o-HfO2 in Pca21, #29, C incorporated on the O sublattice (C_{O}), O site surrounded by 4 Hf atoms averaging 2.18 Å away, m_tot(q = +2) = 0 μB, m_tot(q = +1) = 1 μB, q = +1 not in its ground-state configuration; DD-r2SCAN (remark: it has rearranged away from the named sites); total mass-weighted distortion ΔQ (+2/+1) 3.55 amu^½ Å; ΔR_max between charge states +2 and +1 0.17 Å
gas-phase ion-pair formation e⁻ + TiCl3(dmp) → TiCl3⁻ + dmp⁺ (rearranged) + e⁻, dmp: 3-dimethylaminopropyl; B2GP-PLYP-D3(BJ)//ωB97X-D3(BJ) (remark: not checked against measurements); thermochemical threshold at 0 K 5.91 eV